the bond scission of adsorbed Ti(C2H5)I3 that gives TiI3* and C2H5* on the Al-terminated (110) surface of Al3Ti was studied in harmonic transition-state theory on r2SCAN+rVV10//rev-vdW-DF2 (remark: the same calculation in rev-vdW-DF2 missed its lab check on barriers; may include the slab's own magnetism; the saddle has no imaginary mode on a rigid slab), where its log10 of the forward rate constant in s⁻¹ at 200 °C equals 10.0, its log10 of the forward rate constant in s⁻¹ at 300 °C equals 10.6 and its log10 of the forward rate constant in s⁻¹ at 400 °C equals 11.0.

Within rev-vdW-DF2//r2SCAN+rVV10, the etch step (*O)SnF3 + HCl(g) → *OH + SnClF3(g) (HCl breaking the last Sn-O back bond; once the site has reacted with 2 HF; Sn in place of the reacting Si atom; the site also has a dative bond to *OH) on α-cristobalite SiO2(101) with 4.9 single silanols per nm² (1.63 nm² cell) (remark: not checked against measurements) is found to have a reactant adsorption energy (negative if bound) of -0.41 eV, a relative energy of the separated products (separated reactants = 0) of 0.39 eV and a net energy change from separated reactants to separated products at the best site located of 0.29 eV.

Within B2GP-PLYP-D3(BJ)//ωB97X-D3(BJ), the dissociative attachment process e + SiCl3(NCO) → Cl + SiCl2(NCO)⁻ in the gas phase (remark: not checked against measurements) is found to have a thermochemical threshold Eth(0 K) of 1.84 eV.

a neutral Lu atom interacting with a neutral W atom in vacuum (lowest state identified, atoms colliding head-on, vs. initial relative kinetic energy) was studied in scalar-relativistic ωB97M-V (remark: not checked against measurements), where its r_min at 300 eV equals 0.970 angstrom, its r_min at 1000 eV equals 0.749 angstrom and its r_min at 3000 eV equals 0.572 angstrom.

Within scalar-relativistic r2SCAN, an isolated pair of neutral Kr and Pb atoms (lowest electronic state found, the interaction energy over the bare nuclei's repulsion) (remark: not checked against measurements; lacks spin-orbit coupling, which matters here) is found to have a φ(r = 1.1 Å) of 0.00458, a φ(r = 1.2 Å) of 0.00335, a φ(r = 1.3 Å) of 0.00248, a φ(r = 1.4 Å) of 0.00185, a φ(r = 1.5 Å) of 0.00138 and a φ(r = 1.6 Å) of 0.00103.

An O atom (bonded to 3 In and 1 Zn; 3.75 Å from the defect) at interstitial H (charge -1; as H on metal; nearest metals In at 1.8 Å, In at 2.0 Å, Ga at 2.7 Å, Zn at 2.7 Å and Zn at 3.0 Å) in a-InGaZnO4 was studied in r2SCAN meta-GGA (remark: not checked against measurements; a learned potential made the glass; usually not the lowest form at this charge; includes a lasting rearrangement of the glass; without the cell's charged background, about 0.2 eV higher per unit of positive charge; with the core hole its sign may differ), where its initial-state O 1s core-level binding energy shift relative to the O average in the defect-free film equals 0.02 eV and its defect-induced initial-state shift in the O 1s binding energy of the same atom equals -0.04 eV.

Within r2SCAN ΔSCF on r2SCAN+rVV10 geometries, a surface O atom (bonded to Si, and to Hf of the adsorbate; level with the adsorbate-free surface's top heavy atom) beside the adsorbed product of the step O-H* + HfCl4 → O-HfCl3* + HCl on silicon (100) surface (2×1) whose dimers each carry one hydrogen atom and one OH group, with all the groups on the same side of the row (surface concentration Γ = 0.85 nm⁻²) (remark: its lab check passed, but had no case like this; the product may have lower forms) is found to have an O 1s core-level binding energy (CLBE, from the surface's pre-adsorption vacuum level, aligned to one measured peak) of 535.51 eV.

Within r2SCAN+rVV10, polar Pca2₁ ZrO2 with cation-site fractions of 6.25% Ga and 6.25% Nb (zero stress, one Zr28Ga2Nb2O64 SQS supercell, coherent switching path through the t-phase) is found to have a mean anion displacement relative to the cations of 0.519 angstrom and a path-averaged effective charge of an anion of -1.97 e.

The reaction Zr(NMe2)4 → Zr(NMe2)3* + NMe2* (Zr(NMe2)4 = tetrakis(dimethylamido)zirconium) at a full inhibitor layer of (dimethylamino)trimethylsilane (bound by SiMe3(NMe2) + H* → SiC3H9* + C2H7N; 3.0 per nm²) on hydroxylated monoclinic ZrO2(-111) with 4.5 bridging OH nm⁻² (in-plane cell area 1.33 nm², pressure of the gas 10 Pa) was studied in transition-state theory on rev-vdW-DF2//r2SCAN+rVV10 (remark: not checked against measurements; a higher saddle may lie on the way; from a constrained structure, not a true saddle; other bonds change too; with estimated vibrations), where its common logarithm of the net per-site reaction rate in s⁻¹ at 150 °C, competition from other reactions ignored equals -46.7, its common logarithm of the net per-site reaction rate in s⁻¹ at 250 °C, competition from other reactions ignored equals -39.4 and its common logarithm of the net per-site reaction rate in s⁻¹ at 350 °C, competition from other reactions ignored equals -34.4.

Within r2SCAN with HSE06 band edges, the Mo_Ge defect in diamond-cubic Ge (Fd-3m) (dopant-favourable growth limit, (Δμ_Mo, Δμ_Ge) = (-0.43, 0) eV with respect to the elements) (remark: an unsure finite-size correction; the defect may not keep this charge in a larger cell; not checked against measurements) is found to have a formation energy in the -2 charge state with the Fermi level at the valence band maximum of 4.59 eV and a formation energy in the -3 charge state with the Fermi level at the valence band maximum of 6.02 eV.

Al substituting for B at the (111) coherent twin boundary in BP (F-43m) (rotational twin, charge state 0) was studied in r2SCAN (VASP) (remark: not checked against measurements; no larger than its uncertainty), where its change in the fault energy per 1% of sites (of the B sites, estimated for a dilute random solution) equals 0.1 mJ/m².

RhSi thermal ALD with sequential [RhCl(PF3)2]2 and SiH2I2 pulses on Si-terminated RhSi(011) (MnP-type cell with b < a < c) (doses: 10 Pa for 2 s then 100 Pa for 10 s, with 5 s purges) was studied in a mean-field microkinetic model on r2SCAN+rVV10//rev-vdW-DF2 (worse than guessing on published processes) (remark: this model missed its lab check; growth from the precursor alone may be false; some by-products' volatility is assumed; saturation is unsure, as dense layers rebuild the surface; a dose's limit may be the assumed depth at some temperatures), where its ALD window start temperature (temperature scan 50 to 400 °C) equals 250 °C and its maximum deposition temperature within the ALD window, scanned from 50 to 400 °C equals 400 °C.

The reaction HCl(g) → Cl(surface) + 1/2 H2(g) on bare Cu(110) following chlorine adsorption, 1.4 × 10¹⁴ cm⁻² Cl added (0.72 nm^2 surface supercell) was studied in RPBE//r2SCAN+rVV10 (remark: r2SCAN+rVV10 missed its lab check), where its mean ΔE_rxn from zero up to this coverage equals -0.93 eV.

Within ωB97M-V//ωB97X-D3(BJ), the gas-phase dissociative electron attachment e⁻ + ZrCl2(NMe2) → ZrCl2 + NMe2⁻ (remark: not checked against measurements) is found to have a thermochemical threshold Eth(0 K) of 3.63 eV.

Within optB88-vdW//rev-vdW-DF2, cyclo[C(CH2CH3)(O)CCCHCH]_ad + O_ad → cyclo[C(CH2CH3)(O)CCCCH]_ad + OH_ad on the (10-15) surface of Ru (remark: not checked against measurements) is found to have a reaction energy at infinite separation of the adsorbed species of 0.50 eV.

Within B2GP-PLYP-D3(BJ)//ωB97X-D3(BJ), gaseous WCl2 (name: tungsten dichloride) (remark: a ground state's spin is unsure) is found to have a triplet–quintet electronic energy gap, E(triplet) − E(quintet) of 0.14 eV.